Computed values

Ta2O5 (space group Cmmm), neutral O vacancy (site 1 of 3), 28-atom cell, Ta-rich by DFT (PBEsol) => E_f 1.91 eV
Si4GeSn3 (space group R3m), neutral Si-on-Ge antisite, 32-atom cell, from the pure elements by PET-MAD-S 1.6 (machine-learned potential) => E_f 0.16 eV
Ag₂Sc (space group I4/mmm, #139), (001) face, 13.5 Å film by DFT-LDA => electronic DOS in a window of about ±0.2 eV centered on the Fermi energy 0.791 states/eV per atom
C₃Hf₂NTi₂ (space group R3̄m, #166), (112̄0) face, 4.7 Å film by DFT (PBEsol) => E_surf 3.67 J/m^2
Ge₂O₆Ti (space group C2, #5), (001) face, 11.6 Å film by HSE06 hybrid DFT => calculated energy band gap 5.33 eV
RuAuGe2 (space group Pmn21), (100) surface, 5.5 Å film by DFT (PBEsol) => E_surf 1.40 J/m^2
GeSSe₅Sn₂ (space group Cm, #8), isolated sheet, 3 layers by PBE+D3(BJ) (remark: doubtful) => E_vac − E_CBM 5.54 eV
ordered Zn₀.₅Cd₀.₅Te (space group P4̄m2, #115) by MACE-MPA-0 (machine-learned potential) => mean atomic volume 33.2 A^3/atom
Co₇Ir₃ (space group P3m1, #156) by DFT (PBEsol) => formation energy per atom 0.09 eV/atom
GaGe₂SbTe₅ (space group P3m1, #156) by DFT-LDA => electronic DOS in a window of about ±0.4 eV centered on the Fermi energy 0.315 states/eV per atom
SnGeTe2 (space group Cm), (010) surface, 8.6 Å film by HSE06 hybrid DFT => calculated energy band gap 0.81 eV
NbNiSi (space group F4̄3m, #216), (110) face, 10.0 Å film by DFT (PBEsol) => WF 4.61 eV